DFT results

[LAK on r2SCAN geometries] a-InGaZnO4 (low density, 4.75 g/cc), O atom (bonded to 1 In and 3 Zn; 3.75 Å from the defect) at interstitial H (charge +1; as a hydroxyl; nearest metals Zn at 2.4 Å, Zn at 2.4 Å, Ga at 2.7 Å, In at 2.9 Å and Zn at 3.4 Å) (remark: such values missed their lab check; a learned potential made the glass): ¹⁷O C_Q = -2.41 MHz